Q: What does r2SCAN+rVV10 give for a top In atom (originally bonded to 5 O) carrying 3 Cl and 1 en (the surface has 3 H on its O atoms; en = ethylenediamine) on clean bixbyite In₂O₃(111) (1.78 nm² supercell) (remark: a state may be metastable)?
A: The Bader atomic charge of In is 1.78 e, the net Bader charge of all ligands is -1.71 e, the displacement of the In atom toward the vacuum is 2.63 Å, the shortest In–surface bond length is 2.18 Å and the number of unbroken bonds between the In atom and the surface is 1.